First-principles data

step N2O* → N2* + O* on p-cymene-precovered Ru(0001) (0.6 p-cymene/nm²), 1.59 nm² cell, cymene: p-cymene by rev-vdW-DF2 => N-O distance in the transition state (breaking bond) 1.47 Å, magnitude of the transition state's imaginary frequency (rigid slab) 43 cm-1, net Bader charge on the adsorbate in the transition state -1.28 e, zero-point correction to the forward barrier -0.01 eV